Computed values

Calculations on Zn2SnGeN4 (space group Pc) (at a pressure of 5 GPa) with HSE06@PBE yield a theoretical direct gap E_g,dir of 2.142 eV. With hybrid DFT (HSE06), we obtain for MgNiF4 (space group Cmmm) a maximum site-projected spin moment of 1.796 μB. Calculations on ordered W0.5Mo0.5Si2 (space group C2/m) (+2% strain applied along the [100] axis) with DFT (PBEsol) (remark: doubtful: the average over energy may be far from the value at the Fermi level itself, and can even change the other way) yield a density of electronic states g(E) within roughly 0.2 eV on either side of the Fermi level of 0.103 states/eV per atom. With PBE+D3(BJ), we obtain for 1T-hafnium diselenide (+1.5% equibiaxial strain in (0001)) a cell length a of 3.771 Å, a c-axis lattice parameter of 6.030 Å, a mass density of 7.523 g/cc, an avg. NN distance r_NN of 2.680 Å, a minimum first-shell distance around Hf of 2.680 Å and a d_max from Hf to its first coordination shell of 2.680 Å. When unstrained HfSe2 (CdI2 type, P-3m1) is measured, a = 3.741 Å. When unstrained HfSe2 (P-3m1) is measured, the density is 7.46 g/cm³. With DFT (PBEsol), we obtain for Pb2GeSe3 (space group P-3m1) (+0.5% equibiaxial strain in (10-10)) a V/N of 26.0 Å³/atom. Calculations on Sr2ZrTiO6 (space group I4/m) (+0.5% uniaxial strain along [001]) with DFT (r2SCAN) (remark: without LO-TO splitting) yield a maximum zone-center phonon frequency (no LO-TO splitting) of 815 cm^-1. Calculations on a 2D form of zirconium ditelluride (+0.75% equibiaxial in-plane strain) with DFT (PBEsol) yield a density of electronic states g(E) within roughly 0.2 eV on either side of the Fermi level of 0.324 states/eV per atom, an energy difference ΔE with respect to the unstrained lattice of 1.075 meV/atom and an average in-plane stress σ_2D (+ tensile, − compressive) of 0.421 N/m. With DFT (r2SCAN), we obtain for yttrium niobate (space group P2_1/c) (remark: doubtful) an electron effective mass m* of 0.70 m_e.